We ran optB86b-vdW on BP on WSSe in AbA Ca stacking, WSSe ordered S-W-Se from the bottom (sites lettered from the bottom, anions in capitals, strained to a common lattice) (remark: not checked against measurements) and found that its valence-band maximum (VBM) vs. vacuum above the slab is -5.046 eV and its E_CBM w.r.t. the vacuum above the top surface is -4.354 eV.

We ran optB86b-vdW on a single sheet of InS in the GaSe structure type on a polar single sheet of Ga2Se3 in the α-In2Se3 structure type (1×1 on 1×1 cells, the polar layer strained to fit, the polar layer's dipole towards GaSe-type InS, which lies on its fourfold side) (remark: not checked against measurements) and found that its valence-band maximum (VBM) vs. vacuum above the slab is -5.263 eV and its E_CBM w.r.t. the vacuum above the top surface is -4.822 eV.

When a bilayer of GaSe-type GaInSe2 (Se-In-Ga-Se from the bottom) on ZrSe2 in AbC BccB stacking (sites lettered from the bottom, anions in capitals, strained to a common lattice) is calculated with rev-vdW-DF2 (remark: not checked against measurements), the valence-band maximum (VBM) vs. vacuum above the slab is -5.641 eV and the E_CBM w.r.t. the vacuum above the top surface is -5.051 eV.

We ran rev-vdW-DF2 on a bilayer of BiTeI (Te-Bi-I from the bottom) on BiTeI (I-Bi-Te from the bottom) in AcB CaB stacking (sites lettered from the bottom, anions in capitals) (remark: not checked against measurements) and found that its valence-band maximum (VBM) vs. vacuum above the slab is -5.705 eV and its E_CBM w.r.t. the vacuum above the top surface is -4.602 eV.

We ran LDA on single-layer GaS covered by an antiparallel MgCl2 monolayer in the AbbA BaC arrangement (sites lettered from the bottom, anions in capitals, strained to a common lattice) (remark: not checked against measurements) and found that its valence-band maximum (VBM) vs. vacuum above the slab is -6.274 eV and its E_CBM w.r.t. the vacuum above the top surface is -3.884 eV.

When a SnSSe (S-Sn-Se from the bottom) on PtSe2 bilayer in AbC BcA stacking (sites lettered from the bottom, anions in capitals, strained to a common lattice) is calculated with HSE06 on r2SCAN+rVV10 geometries (remark: not checked against measurements), the valence band maximum with respect to the top-side vacuum level, at 0.33 of the Γ→K distance is -5.847 eV, the share of the VBM partial charge density in layer 1 from the bottom is 89 %, the share of the VBM partial charge density in layer 2 from the bottom is 11 %, the CBM at M vs. vacuum (top surface) is -4.845 eV, the fraction of the CBM state localized on layer 1 from the bottom is 2 % and the fraction of the CBM state localized on layer 2 from the bottom is 98 %.

When a ZrSSe (S-Zr-Se from the bottom) on SnS2 bilayer in AbC BcA stacking (sites lettered from the bottom, anions in capitals, strained to a common lattice) is calculated with r2SCAN+rVV10 (remark: not checked against measurements), the vacuum-aligned VBM at Γ (upper-side vacuum) is -6.159 eV, the share of the VBM partial charge density in layer 1 from the bottom is 0.00 %, the share of the VBM partial charge density in layer 2 from the bottom is 100 %, the CBM at M vs. vacuum (top surface) is -5.372 eV, the fraction of the CBM state localized on layer 1 from the bottom is 47 % and the fraction of the CBM state localized on layer 2 from the bottom is 53 %.

We ran rev-vdW-DF2 with spin-orbit coupling on the AbC AbC-stacked PtSSe/PtSe2 heterobilayer with PtSSe on top, ordered Se-Pt-S from the bottom (sites lettered from the bottom, anions in capitals, strained to a common lattice) (remark: not checked against measurements) and found that its valence band maximum with respect to the top-side vacuum level, at 0.21 of the Γ→K distance is -5.854 eV, its share of the VBM partial charge density in layer 1 from the bottom is 61 %, its share of the VBM partial charge density in layer 2 from the bottom is 39 %, its conduction band edge at a fraction 0.52 of the Γ→M path, referenced to the vacuum level above the slab is -5.402 eV, its fraction of the CBM state localized on layer 1 from the bottom is 55 % and its fraction of the CBM state localized on layer 2 from the bottom is 45 %.

We ran optB86b-vdW on a bilayer van der Waals heterostructure of MgBr2 on ZrSe2 with parallel AbC AbC stacking (sites lettered from the bottom, anions in capitals, strained to a common lattice) (remark: not checked against measurements) and found that its valence-band maximum (VBM) vs. vacuum above the slab is -5.623 eV and its E_CBM w.r.t. the vacuum above the top surface is -5.145 eV.

When a 4-layer GaS stack in AbbA BccB CbbC AccA stacking order (sites lettered from the bottom, anions in capitals) is calculated with r2SCAN+rVV10 (remark: not checked against measurements), the valence band maximum with respect to the top-side vacuum level, at 0.07 of the Γ→K distance is -5.965 eV, the share of the VBM partial charge density in layer 1 from the bottom is 13 %, the share of the VBM partial charge density in layer 2 from the bottom is 37 %, the share of the VBM partial charge density in layer 3 from the bottom is 37 %, the share of the VBM partial charge density in layer 4 from the bottom is 13 % and the CBM at M vs. vacuum (top surface) is -3.894 eV.

We ran LDA on SnS-structured monolayer PbSe (relaxed from a polar start) (remark: not checked against measurements; it has no polar well) and found that its valence-band maximum (VBM) vs. vacuum above the slab is -4.526 eV and its E_CBM w.r.t. the vacuum above the top surface is -3.469 eV.

We ran HSE06 on r2SCAN+rVV10 geometries on a bilayer of GaSe-type Ga2SSe (S-Ga-Ga-Se from the bottom) on H-MoTe2 in AbA BaaB stacking (sites lettered from the bottom, anions in capitals, strained to a common lattice) (remark: not checked against measurements) and found that its VB edge position at K relative to E_vac on the upper side is -5.057 eV, its share of the VBM partial charge density in layer 1 from the bottom is 100 %, its share of the VBM partial charge density in layer 2 from the bottom is 0.00 %, its energy of the conduction band bottom at K with the top-side vacuum level set to zero is -3.709 eV, its fraction of the CBM state localized on layer 1 from the bottom is 100 % and its fraction of the CBM state localized on layer 2 from the bottom is 0.00 %.

When an AbC BaC-stacked antiparallel heterobilayer of CdCl2 on HfSe2 (sites lettered from the bottom, anions in capitals, strained to a common lattice) is calculated with r2SCAN+rVV10 (remark: not checked against measurements), the vacuum-aligned VBM at Γ (upper-side vacuum) is -5.916 eV, the share of the VBM partial charge density in layer 1 from the bottom is 100 %, the share of the VBM partial charge density in layer 2 from the bottom is 0.00 %, the CBM at M vs. vacuum (top surface) is -4.913 eV, the fraction of the CBM state localized on layer 1 from the bottom is 100 % and the fraction of the CBM state localized on layer 2 from the bottom is 0.00 %.

When an α-In2Se3-type monolayer of Al2Se3 (relaxed from a polar start, fourfold metal below and sixfold above) is calculated with r2SCAN (remark: not checked against measurements), the valence-band maximum (VBM) vs. vacuum above the slab is -6.863 eV and the E_CBM w.r.t. the vacuum above the top surface is -4.806 eV.

When SnSSe/HfSe2 heterobilayer (top/bottom) in AbC/BaC stacking, upper layer Se-Sn-S bottom to top (sites lettered from the bottom, anions in capitals, strained to a common lattice) is calculated with HSE06 on r2SCAN+rVV10 geometries (remark: not checked against measurements), the vacuum-aligned VBM at Γ (upper-side vacuum) is -6.441 eV, the share of the VBM partial charge density in layer 1 from the bottom is 99 %, the share of the VBM partial charge density in layer 2 from the bottom is 1 %, the CBM at M vs. vacuum (top surface) is -5.313 eV, the fraction of the CBM state localized on layer 1 from the bottom is 58 % and the fraction of the CBM state localized on layer 2 from the bottom is 42 %.

We ran HSE06 on r2SCAN+rVV10 geometries on HfSSe/ZrS2 heterobilayer (top/bottom) in AbC/BaC stacking, upper layer Se-Hf-S bottom to top (sites lettered from the bottom, anions in capitals, strained to a common lattice) (remark: not checked against measurements) and found that its vacuum-aligned VBM at Γ (upper-side vacuum) is -6.337 eV, its share of the VBM partial charge density in layer 1 from the bottom is 0.00 %, its share of the VBM partial charge density in layer 2 from the bottom is 100 %, its CBM at M vs. vacuum (top surface) is -5.082 eV, its fraction of the CBM state localized on layer 1 from the bottom is 97 % and its fraction of the CBM state localized on layer 2 from the bottom is 3 %.

We ran optB86b-vdW on antiparallel bilayer CaBr2 (CdI2 structure) in AbC AcB stacking (sites lettered from the bottom, anions in capitals) (remark: not checked against measurements) and found that its valence-band maximum (VBM) vs. vacuum above the slab is -7.561 eV and its E_CBM w.r.t. the vacuum above the top surface is -2.850 eV.

We ran HSE06 on r2SCAN+rVV10 geometries on the AbC AbC-stacked PtSSe/PtS2 heterobilayer with PtSSe on top, ordered Se-Pt-S from the bottom (sites lettered from the bottom, anions in capitals, strained to a common lattice) (remark: not checked against measurements) and found that its valence band maximum with respect to the top-side vacuum level, at 0.23 of the Γ→K distance is -6.769 eV, its share of the VBM partial charge density in layer 1 from the bottom is 36 %, its share of the VBM partial charge density in layer 2 from the bottom is 64 %, its conduction band edge at a fraction 0.50 of the Γ→M path, referenced to the vacuum level above the slab is -5.132 eV, its fraction of the CBM state localized on layer 1 from the bottom is 78 % and its fraction of the CBM state localized on layer 2 from the bottom is 22 %.

When a parallel bilayer of MgBr2 in AbC BcA stacking (sites lettered from the bottom, anions in capitals) is calculated with rev-vdW-DF2 with spin-orbit coupling (remark: not checked against measurements), the vacuum-aligned VBM at Γ (upper-side vacuum) is -7.305 eV, the share of the VBM partial charge density in layer 1 from the bottom is 50 %, the share of the VBM partial charge density in layer 2 from the bottom is 50 %, the Γ-valley conduction band edge E_c relative to the vacuum level on the upper side is -2.942 eV, the fraction of the CBM state localized on layer 1 from the bottom is 50 % and the fraction of the CBM state localized on layer 2 from the bottom is 50 %.

We ran rev-vdW-DF2 on a parallel bilayer of boron phosphide in Ab Bc stacking (sites lettered from the bottom, anions in capitals) (remark: not checked against measurements) and found that its valence-band maximum (VBM) vs. vacuum above the slab is -5.209 eV and its E_CBM w.r.t. the vacuum above the top surface is -4.429 eV.

When a bilayer of H-WSeTe (Se-W-Te from the bottom) in AbA BaB stacking (sites lettered from the bottom, anions in capitals) is calculated with LDA (remark: not checked against measurements), the valence-band maximum (VBM) vs. vacuum above the slab is -4.352 eV and the E_CBM w.r.t. the vacuum above the top surface is -3.458 eV.

We ran rev-vdW-DF2 on 5-layer MoSe2 stacked AbA BcB AbA BcB CaC from bottom to top (sites lettered from the bottom, anions in capitals) (remark: not checked against measurements) and found that its valence-band maximum (VBM) vs. vacuum above the slab is -5.293 eV and its E_CBM w.r.t. the vacuum above the top surface is -4.386 eV.

When untwisted (0°) bilayer GeI2 in the AbC BcA registry (sites lettered from the bottom, anions in capitals) is calculated with rev-vdW-DF2 with spin-orbit coupling (remark: not checked against measurements), the valence band maximum at 0.23 of the way from Γ to M relative to the upper vacuum level is -5.865 eV, the share of the VBM partial charge density in layer 1 from the bottom is 50 %, the share of the VBM partial charge density in layer 2 from the bottom is 50 %, the Γ-valley conduction band edge E_c relative to the vacuum level on the upper side is -3.961 eV, the fraction of the CBM state localized on layer 1 from the bottom is 50 % and the fraction of the CBM state localized on layer 2 from the bottom is 50 %.

We ran r2SCAN on an α-In2Se3-type monolayer of Ga2SeTe2 (Te-Ga-Se-Ga-Te from the bottom) (relaxed from a polar start, fourfold metal below and sixfold above) (remark: not checked against measurements; the polar form is unstable; another form is lower than the polar one) and found that its valence-band maximum (VBM) vs. vacuum above the slab is -5.699 eV and its E_CBM w.r.t. the vacuum above the top surface is -4.769 eV.

We ran LDA on a bilayer of GaSe-type Ga2SSe (S-Ga-Ga-Se from the bottom) on HfS2 in AbC BaaB stacking (sites lettered from the bottom, anions in capitals, strained to a common lattice) (remark: not checked against measurements) and found that its valence-band maximum (VBM) vs. vacuum above the slab is -6.003 eV and its E_CBM w.r.t. the vacuum above the top surface is -5.245 eV.